With rVV10, we obtain for Hf₄Te₃SeH₄I₄ in R3m a C44 of 9.19 GPa, a highest Γ-point phonon frequency of the simulation cell of 1020 cm⁻¹, a HfTeHI–HfSeHI mixing energy (R3m endmembers as reference) of 1.759 meV per atom and a Poisson's ratio (Hill) of 0.265. Calculations on HfSeTe in P1 with r²SCAN+D3(BJ) yield a lattice parameter along the a axis of 3.865 angstrom, a unit-cell edge length b of 6.567 angstrom and a cell parameter along the c axis of 16.84 angstrom. Calculations on SrHgPb(112̄0) in P6₃mc (t_film = 10.0 Å) with DFT-r2SCAN yield a surface energy σ of 0.63 J/m2. With DFT-HSE06, we obtain for the (100) surface of BaCoAuP in P4/nmm (3.8 Å film) a calculated VBM–CBM gap of 0.00 eV. With r²SCAN+rVV10, we obtain for Br substituting for B in Co20Al3B6 in Fm-3m (1 in 6) an electronic density of states near the Fermi level (within about 0.4 eV) of 0.807 states/eV per atom, a spin polarization ratio near the Fermi energy of -53.70 % and a highest spin moment of any atom of 1.625 Bohr magnetons. With MACE-MPA-0 (machine-learned potential), we obtain for neutral hydrogen in an interstitial position (Hᵢ) in LaNi₆Si₄ in P6̄m2 (relative to the pure elements, supercell of 33 atoms) an E_form of 0.43 eV. Calculations on the (110) surface of magnesium boron nitride (Mg₃BN₃) in P4/mmm (t_film = 10.9 Å) with mTASK yield a calculated minimum vertical band gap of 2.508 eV. With rVV10, we obtain for an ultrathin sheet of Hf₄PtS₁₀ in C2/m (2L) a VBM depth below vacuum of 6.41 eV. Calculations on the neutral indium vacancy (V_{In}) (8-fold site) in Ag₇In₆ in R3̄m (26 atoms per supercell) with DFT-PBEsol yield an electronic density of states near the Fermi level (within about 0.4 eV) of 0.348 states/eV per atom. With DFT-HSE06, we obtain for Pb₄Sn₄Se₂SbTe₅ in Cm (two solute atoms far from each other) (remark: doubtful: it includes the strain energy of another functional's geometry) an energy of the pair relative to the two isolated defects of 0.171 eV. With HSE06+D3(BJ), we obtain for sulfur-site bromine (Br_{S}) (next to 3 Mo) in NbMo₃S₄Se₄ in Pmm2 (substitution level 1/16) an electronic density of states near the Fermi level (within about 0.4 eV) of 0.198 states/eV per atom. Calculations on the (100) surface of Cs2AgAuCl2Br4 in I4/mmm (3.8 Å film) with DFT-HSE06 yield a calculated VBM–CBM gap of 2.22 eV. Calculations on antimony-site lead (Pb_{Sb}) in IrSbTe in P2₁3 (substitution level 1/8) with SevenNet-0 (machine-learned potential) yield a substitutional energy of 0.86 eV. With DFT-r2SCAN, we obtain for cobalt-site germanium (Ge_{Co}) in Mn₂CoAl in F4̄3m (substitution level 1/8) (remark: doubtful: the run may have ended in a false, metastable or unconverged electronic or spin state) a lattice parameter along the a axis of 5.998 angstrom, an average nearest-neighbor distance at the 8-coordinate dopant site of 2.705 angstrom and a ΔV_atom/V_atom of 4.630 %. With DFT-PBEsol, we obtain for strontium-site molybdenum (Mo_{Sr}) in SrCu₂O₃ in Cmmm (substitution level 1/6) (remark: doubtful) a M_tot per cell of 1.716 Bohr magnetons. With DFT-r2SCAN, we obtain for indium-site cadmium (Cd_{In}) in InAu₂Sb in Pm (substitution level 1/8) a lattice parameter along the a axis of 4.127 angstrom, a unit-cell edge length b of 3.934 angstrom, a cell parameter along the c axis of 5.600 angstrom, an average nearest-neighbor distance at the 6-coordinate dopant site of 2.881 angstrom and a ΔV_atom/V_atom of -0.284 %.